DFT results

1. reaction Al(N(CH3)2)(C2H5)* → Al(N(CH3)2)* + C2H5* on Al-terminated γ-TiAl(110): RPBE//rev-vdW-DF2 activation barrier from the adsorbed reactant 0.74 eV
2. decomposition of adsorbed CCHCHC to adsorbed CHCHC and adsorbed atomic carbon on the Ru(0001) surface: RPBE//rev-vdW-DF2 activation barrier from the adsorbed reactant 1.35 eV
3. CH$_3$CHC* → CH$_2$CHC* + H* on N/Ti-terminated TiN(100): r²SCAN+rVV10//rev-vdW-DF2 (remark: the same calculation in rev-vdW-DF2 missed its lab check) activation barrier from the adsorbed reactant 1.18 eV
4. reaction Al(N(CH3)2)(CH3)* → Al(CH3)* + N(CH3)2* on Mo(321): rev-vdW-DF2 (remark: this method missed its lab check) activation barrier from the adsorbed reactant 0.12 eV